{"compound": "Co2NiPtCu6", "space_group": "Pm", "method": "r²SCAN", "remark": "doubtful: it includes the strain energy of another functional's geometry", "E_f [eV/atom]": 0.0}
{"compound": "tetragonal InCrFBr2", "space_group": "#123", "method": "r²SCAN", "E_f [eV/atom]": -1.5}
{"compound": "tetragonal CaMg2InO", "space_group": "#123", "method": "GGA-PBEsol", "E_f [eV/atom]": -1.2}
{"compound": "orthorhombic Y6HfTiO2", "space_group": "#51", "system": "2/2 superlattice", "method": "BEEF-vdW", "remark": "doubtful: it includes the strain energy of another functional's geometry", "E_f [eV/atom]": -1.0}
{"compound": "tetragonal Ti3MoCu2", "space_group": "#123", "method": "HSE", "remark": "doubtful: it includes the strain energy of another functional's geometry", "E_f [eV/atom]": 0.0}
{"compound": "tetragonal La2Pt2CuAuZn4", "space_group": "#115", "system": "1/1 superlattice", "method": "GGA-PBEsol", "E_f [eV/atom]": -0.6}
{"compound": "W4Ir2PtAg", "space_group": "Pmm2", "method": "vdW-DF-C09", "remark": "doubtful: it includes the strain energy of another functional's geometry", "E_f [eV/atom]": -0.1}
{"compound": "tetragonal BaCa2Mg", "space_group": "#99", "method": "MACE-MPA-0 (machine-learned potential)", "E_f [eV/atom]": 0.0}
{"compound": "rhombohedral Cu2InGaO4", "space_group": "#166", "system": "2/2 superlattice", "method": "GGA-PBEsol", "E_f [eV/atom]": -1.2}
{"compound": "FeCoRuGe", "space_group": "F-43m", "system": "1 + 1 superlattice", "method": "GGA-PBEsol", "E_f [eV/atom]": -0.1}
{"compound": "orthorhombic InGaAl2Sb4", "space_group": "#16", "method": "OFR2", "remark": "doubtful: it includes the strain energy of another functional's geometry", "E_f [eV/atom]": 0.0}
{"compound": "tetragonal MgPbP2", "space_group": "#122", "method": "PET-OMAD-S+D3(BJ) (machine-learned potential)", "E_f [eV/atom]": 0.0}
{"compound": "Y4C2SeS", "space_group": "R3m", "system": "2 + 2 superlattice", "method": "PET-OMat-S+D3(BJ) (machine-learned potential)", "E_f [eV/atom]": -1.3}
{"compound": "BeHgSiGeAs4", "space_group": "I-4", "system": "3 + 3 superlattice", "method": "r²SCAN", "E_f [eV/atom]": -0.1}
{"compound": "orthorhombic YLuGe2", "space_group": "#51", "system": "1/1 superlattice", "method": "SevenNet-0 (machine-learned potential)", "E_f [eV/atom]": -0.9}
{"compound": "tetragonal Sc2Rh4Ni2BC", "space_group": "#123", "system": "2/2 superlattice", "method": "SevenNet-0 (machine-learned potential)", "E_f [eV/atom]": -0.6}